First-principles data

r2SCAN+rVV10 run on O-covered TiN(111) (1 ML O in the sites the next N layer would occupy), 1/3 of the O carrying H, reaction O-H* + SiMe2(NMe2)2 → O-SiMe2(NMe2)* + HNMe2 (SiMe2(NMe2)2 = bis(dimethylamino)dimethylsilane), 0.93 nm² of surface per supercell (remark: this method missed its lab check on barriers; from a constrained structure, not a true saddle) finished: transition-state energy relative to the adsorbed state = 1.46 eV, transition-state energy relative to the separated reactants = 0.26 eV